First-principles data

Formula & Symmetry & System & Method & Remark & Result \\
\hline
NiCuTe & P4/nmm, #129 & - & PET-OMat-S (machine-learned potential) & - & elastic stiffness c44 31.37 GPa; ν$_H$ 0.358; longitudinal wave speed c$_L$ in a polycrystal 4.000 km s⁻¹; transverse acoustic velocity v$_T$ in polycrystalline form 1.879 km s⁻¹; θ$_D$ from the mean sound velocity 249.0 K \\
tetragonal SiS2 & I-42d & - & PBEsol & - & optical transition energy (median) 6.108 eV \\
Mo$_3$Ru & Pm$\bar{3}$n, #223 & Co replacing Ru, 12.5% Co doping & r2SCAN & - & unit-cell parameter a 4.948 Å; average nearest-neighbor distance at the 12-coordinate dopant site 2.733 Å; atomic volume change ΔΩ/Ω$_0$ -0.518 % \\
Sr$_2$Cu$_3$O$_5$ & Cmmm, #65 & Br replacing O (site 1 of 3), 10% Br doping & PBEsol & - & electronic density of states near the Fermi level (within about 0.4 eV) 0.215 states/eV per atom \\
ZnCd$_3$Se$_4$ & Amm2, #38 & - & B1WC & - & calculated band gap E$_g$ 1.7 eV \\
Mo$_2$O$_2$I$_7$Cl & P1, #1 & - & r2SCAN+rVV10 & - & average distance between each I atom and its closest neighbour 2.710 Å \\
Sr4Mg2BiP3 & Cm & - & PBEsol & - & electron band mass 0.31 m_0 \\
Zr2PdS6 & P-1 & - & HSE06 & - & calculated band gap E$_g$ 1.2 eV \\
ScAuIn & P$\bar{6}$m2, #187 & (11$\bar{2}$0) surface, film thickness 4.7 Å & r2SCAN+SOC & doubtful & electronic density of states near the Fermi level (within about 0.2 eV) 1.166 states/eV per atom \\
Fe$_5$Co$_6$Si & Immm, #71 & (001) surface, film thickness 11.8 Å & PBEsol & - & electron work function 5.1 eV \\
Au2InSn & - & (11-20) film, about 8 Å thick (on the ordered crystal's own axes), with Ag for the outermost In & HSE06 & - & electronic density of states near the Fermi level (within about 0.2 eV) 0.314 states/eV per atom \\
Ta$_6$Nb & R$\bar{3}$, #148 & neutral Ta-on-Nb antisite, 35-atom simulation cell & HSE06 & - & electronic density of states near the Fermi level (within about 0.4 eV) 1.100 states/eV per atom \\
Ag7Cu3 & P4/mmm & (110) surface, 8.1 Å film & r2SCAN+SOC & - & electron work function 4.2 eV \\
In$_2$CrMnO$_6$ & P1, #1 & neutral O-site vacancy (site 2 of 6), 30-atom supercell, referenced to the pure elements & optB88-vdW & doubtful: it includes the strain energy of another functional's geometry & formation energy 4.5 eV \\
Ti3Ta4SiC4 & P3m1 & neutral Ti vacancy (site 2 of 3), 48-atom cell & optPBE-vdW & - & electronic density of states near the Fermi level (within about 0.4 eV) 0.490 states/eV per atom \\
CdAt2 & R-3m & sheet, 2 layers & LDA & - & calculated band gap E$_g$ 1.5 eV \\